Calculated properties

One impact of a neutral 25 eV Ar atom on Br-passivated 2×1 Si(100) surface with each dimer atom capped by a single Br (incident along the normal, aimed at a point 0.1 Å from the middle of the widest gap between the top atoms, on a line that passes 1.90 Å from Si 1.2 Å below the top and 0.15 Å from Si 2.5 Å below the top, slab at 0 K, depth below the host's uppermost atom (above it counts as negative)) was studied in r²SCAN molecular dynamics (remark: one trajectory, not a mean), where its ΔE_pot at 37.5 fs equals 1.46 eV, its ΔE_pot at 43.6 fs equals 1.69 eV, its ΔE_pot at 62.7 fs equals 13.76 eV, its ΔE_pot at 75.9 fs equals 10.89 eV, its ΔE_pot at 241.4 fs equals 15.85 eV and its ΔE_pot at 400 fs equals 14.65 eV.

Within r²SCAN molecular dynamics, one impact of a neutral 25 eV Ar atom on initially bare TiN(100), after adding 8.4 O per nm² (incidence: normal, impact parameters: 1.91 Å (O, 0.2 Å above origin) and 0.89 Å (N, 2.0 Å below origin), slab temperature: 0 K, depth origin: topmost host atom, positive downward) (remark: one trajectory, not a mean) is found to have a ΔE_pot at 1.2 fs of -0.02 eV, a ΔE_pot at 7.1 fs of 0.05 eV, a ΔE_pot at 13 fs of 0.45 eV, a ΔE_pot at 19 fs of 1.31 eV, a ΔE_pot at 25 fs of 1.92 eV and a ΔE_pot at 31.2 fs of 4.48 eV.

The recoil ejection of Cu from the surface of initially clean Cu(111) with 6.1 H atoms added per nm² (outward kick perpendicular to the surface on the Cu atom (9 Cu-Cu plus 2 Cu-H surface bonds, 0.94 Å below the top atom), 0.66 nm² supercell at 0 K, one trajectory after 5.279 eV recoil) was studied in r²SCAN molecular dynamics, where its ΔE_pot at 13.99 fs equals 0.28 eV, its ΔE_pot at 27.19 fs equals 0.76 eV, its ΔE_pot at 40.39 fs equals 1.46 eV, its ΔE_pot at 55.79 fs equals 2.35 eV, its ΔE_pot at 73.39 fs equals 3.29 eV and its ΔE_pot at 99.79 fs equals 4.31 eV.

Within r²SCAN molecular dynamics, one impact of a neutral 75 eV Ar atom on bare Mo(110) (incident along the normal, aimed at a point 0.1 Å from the highest Mo atom, on a line that passes 0.10 Å from Mo at the top and 1.47 Å from Mo 2.1 Å below the top, slab at 0 K, depths below the host's highest atom, negative above it) (remark: one trajectory, not a mean) is found to have a ΔE_pot at 22.6 fs of 10.30 eV, a ΔE_pot at 30.3 fs of 13.85 eV, a ΔE_pot at 37.5 fs of 19.07 eV, a ΔE_pot at 44.8 fs of 16.07 eV, a ΔE_pot at 52.1 fs of 22.51 eV and a ΔE_pot at 95.5 fs of 36.15 eV.

Within r²SCAN molecular dynamics, the recoil ejection of Al from the surface of initially clean NiAl(110) surface with Cl added to a coverage of 4.3 × 10¹⁴ cm⁻² (kick along the outward normal to the Al atom, which has 6 Al-Ni, 4 Al-Al and 1 Al-Cl bonds to the surface and lies 1.92 Å below the highest atom, 0.92 nm² cell at 0 K, one trajectory after a recoil of 9.264 eV) is found to have a ΔE_pot at 62.24 fs of 5.35 eV, a ΔE_pot at 75.4 fs of 5.83 eV, a ΔE_pot at 89.4 fs of 6.07 eV, a ΔE_pot at 104.1 fs of 6.06 eV, a ΔE_pot at 121.49 fs of 6.19 eV and a ΔE_pot at 141.69 fs of 6.46 eV.

Within r²SCAN molecular dynamics, the recoil ejection of Br from the surface of initially clean Al(110) with 2.2 Br atoms added per nm² (single recoil event of 3.346 eV, outermost Br knocked outward at 0° to the surface normal, 1 Br-Al bond to the substrate, 0.90 nm² supercell at 0 K) is found to have a ΔE_pot at 21.57 fs of 0.70 eV, a ΔE_pot at 40.65 fs of 1.26 eV, a ΔE_pot at 71.81 fs of 1.79 eV, a ΔE_pot at 124.84 fs of 2.40 eV, a ΔE_pot at 156 fs of 2.54 eV and a ΔE_pot at 239.95 fs of 2.69 eV.

The recoil ejection of ZrF from the surface of fluorinated (-111)-oriented surface of monoclinic-phase ZrO2 with fluorine at 18.0 atoms per square nanometre (ZrF launched outward along the surface normal with 15.45 eV, all its atoms moving at one velocity, 3 Zr-O and 4 Zr-F surface bonds, Zr 1.80 Å below the highest atom, 1.33 nm² cell at 0 K, single run) was studied in r²SCAN molecular dynamics, where its ΔE_pot at 10.01 fs equals 1.09 eV, its ΔE_pot at 21.14 fs equals 2.71 eV, its ΔE_pot at 33.34 fs equals 4.11 eV, its ΔE_pot at 46.36 fs equals 5.99 eV, its ΔE_pot at 60.92 fs equals 6.96 eV and its ΔE_pot at 78.3 fs equals 7.63 eV.

Within r²SCAN molecular dynamics, one impact of a neutral 50 eV Ar atom on MoS2 monolayer (75° off normal, 0 K slab, initial line of flight 1.74 and 1.81 Å from two S atoms of the top layer, depth z positive into the slab from the outermost host atom) (remark: one trajectory, not a mean) is found to have a ΔE_pot at 0.8 fs of -0.02 eV, a ΔE_pot at 5 fs of -0.01 eV, a ΔE_pot at 9.2 fs of 0.02 eV, a ΔE_pot at 13.4 fs of 0.04 eV, a ΔE_pot at 17.6 fs of 0.08 eV and a ΔE_pot at 21.8 fs of 0.27 eV.

One impact of a neutral 50 eV Ar atom on fluorinated (-111)-oriented surface of monoclinic-phase HfO2 with fluorine at 18.3 atoms per square nanometre (0° incidence (along the normal), aimed 0.1 Å from the top Hf atom, passing an F 1.8 Å above the top at 0.54 Å and an Hf at the top at 0.10 Å, slab temperature 0 K, depths from the uppermost host atom, positive into the slab) was studied in r²SCAN molecular dynamics (remark: the total energy wasn't well conserved; one trajectory, not a mean), where its ΔE_pot at 192.4 fs equals 21.01 eV and its ΔE_pot at 528 fs equals 14.51 eV.

Within r²SCAN molecular dynamics, the recoil ejection of Cl from the surface of rearranged form of amorphous Al2O3 with OH, then modified (added HCl: 3.6 per nm²) (kick along the outward normal to the Cl atom, which has no covalent bonds to the surface and is outermost, 1.11 nm² cell at 0 K, one trajectory after a recoil of 6.957 eV) (remark: a learned potential made the glass) is found to have a ΔE_pot at 8.68 fs of 0.34 eV, a ΔE_pot at 17.68 fs of 0.91 eV, a ΔE_pot at 26.68 fs of 1.53 eV, a ΔE_pot at 35.68 fs of 2.09 eV, a ΔE_pot at 46.18 fs of 2.62 eV and a ΔE_pot at 56.68 fs of 3.07 eV.

Within r²SCAN molecular dynamics, one impact of a neutral 25 eV Xe atom on WSe2 monolayer (0° incidence (along the surface normal), flight line 0.51 Å from Se at the top and 1.48 Å from W 1.7 Å beneath the top, slab temperature 0 K, depth = distance below the highest host atom, negative if above) (remark: one trajectory, not a mean) is found to have a ΔE_pot at 75.3 fs of 15.47 eV, a ΔE_pot at 119.7 fs of 13.18 eV, a ΔE_pot at 161.7 fs of 15.40 eV, a ΔE_pot at 203.7 fs of 14.95 eV, a ΔE_pot at 239.7 fs of 16.37 eV and a ΔE_pot at 281.7 fs of 15.03 eV.

Within r²SCAN molecular dynamics, the recoil ejection of O from the surface of Cu2O(111) surface without adsorbates (outward normal impulse on the oxygen atom, bound to the surface via 3 copper neighbors and recessed 0.01 Å from the highest atom, recoil energy 7.197 eV, one trajectory in a 1.24 nm² cell at 0 K) is found to have a ΔE_pot at 5.94 fs of 1.22 eV, a ΔE_pot at 12.99 fs of 3.66 eV, a ΔE_pot at 23.17 fs of 5.33 eV, a ΔE_pot at 34.65 fs of 5.66 eV, a ΔE_pot at 51.74 fs of 5.81 eV and a ΔE_pot at 72.74 fs of 6.24 eV.